InGaZnO4 (amorphous, low density, 5.24 g/cm³), Ga atom (bonded to 4 O; 3.96 Å from the defect) at interstitial H (charge -1; as a hydroxyl; nearest metals Ga at 2.5 Å, In at 2.6 Å, Zn at 2.8 Å, In at 3.0 Å and In at 3.1 Å) / r2SCAN (remark: such values missed their lab check; a learned potential made the glass; metals trap two of the electrons, and in HSE06 such forms are almost never as stable as charge +1) / gallium-71 quadrupolar coupling C_Q: -14.2 MHz / EFG asymmetry parameter η: 0.46
amorphous In-Ga oxide (In:Ga = 1:2), Ga atom (bonded to 5 O; 2.45 Å from the defect) at interstitial H (charge +1; as a hydroxyl; nearest metals Ga at 2.4 Å, Ga at 2.4 Å, Ga at 2.7 Å, Ga at 2.8 Å and Ga at 3.0 Å) / r2SCAN (remark: such values missed their lab check; a learned potential made the glass; includes a lasting rearrangement of the glass; the sign means little, as η is near 1) / gallium-71 quadrupolar coupling C_Q: 10.5 MHz / EFG asymmetry parameter η: 0.97
a-Ga-Zn-O (cation ratio Ga:Zn = 5:1), Ga atom (neighbours O at 1.82, 1.83, 1.88 and 2.03 Å; nearest metal Ga at 2.73 Å; 1.92 Å from the defect) at an O vacancy (charge +2; the missing O was bonded to 3 Ga and 1 Zn; nearest metals Ga at 1.9 Å, Zn at 2.4 Å, Ga at 2.4 Å, Ga at 2.5 Å and Ga at 3.2 Å) / r2SCAN (remark: such values missed their lab check; a learned potential made the glass) / gallium-71 quadrupolar coupling C_Q: 40.9 MHz / EFG asymmetry parameter η: 0.26
Ga2O3 (amorphous), Ga atom (bonded to 5 O; to 4 O without the defect; 2.93 Å from the defect) at interstitial H (charge -1; as a hydroxyl; nearest metals Ga at 2.3 Å, Ga at 2.5 Å, Ga at 2.6 Å, Ga at 2.9 Å and Ga at 3.2 Å) / LAK on r²SCAN geometries (remark: such values missed their lab check; a learned potential made the glass; metals trap two of the electrons, and in HSE06 such forms are almost never as stable as charge +1; includes a lasting rearrangement of the glass) / gallium-71 quadrupolar coupling C_Q: 11.7 MHz